low-density amorphous InGaZnO₄ (5.24 g/cm³), O atom (bonded to 1 In, 1 Ga and 2 Zn; 3.83 Å from the defect) at interstitial H (charge -1; as a hydroxyl; nearest metals In at 2.6 Å, Zn at 2.6 Å, Ga at 3.0 Å, Ga at 3.0 Å and Ga at 3.1 Å); LAK on r2SCAN geometries (remark: such values missed their lab check; a learned potential made the glass; metals trap two of the electrons, and in HSE06 such forms are almost never as stable as charge +1); ¹⁷O NMR quadrupolar coupling parameter C_Q: 1.50 MHz